At the PBEsol level, RhAg3Cu4 in P2/m shows a density ρ of 10.29 g cm⁻³, an average nearest-neighbor distance ⟨dNN⟩ of 2.615 Å, a cell parameter a of 4.677 Å, a cell length b of 2.686 Å, a unit-cell edge length c of 8.868 Å and a β angle of the conventional unit cell of 99.69 °.

According to SevenNet-0+D3(BJ) (machine-learned potential), CsZnCoH6 in P312 has a formation energy from the elements of -0.2 eV per atom.

According to r²SCAN, EuCo4P3 in P4/mmm has a net magnetization of 0.9 μB/atom.

According to r²SCAN, Ru3Mo4 in I4/mmm has a N(E) within ~0.2 eV of EF of 1.167 states/eV per atom.

At the PET-OMat-S (machine-learned potential) level, Sc4Ag2HgAl in R-3m shows a formation energy from the elements of -0.4 eV per atom.

According to PET-OMAD-S (machine-learned potential), silver thiophosphate in Pmn21 (strained +6.75% in shear between [001] and [010]) has an E_strain of 3.548 meV per atom and a shear component of the stress tensor of 0.808 GPa.

According to HSE06, Hf4MoIr3 in I4/mmm has a N(E) within ~0.2 eV of EF of 0.289 states/eV per atom, a Voigt–Reuss–Hill shear modulus of 85.03 GPa, a Hill-averaged Young's modulus of 225.1 GPa, a c11 of 346.0 GPa, a c12 of 162.1 GPa and a c13 of 124.9 GPa.

At the HSE06+D3 level, carbon dioxide-III in Cmce shows a calculated band gap of 8.3 eV.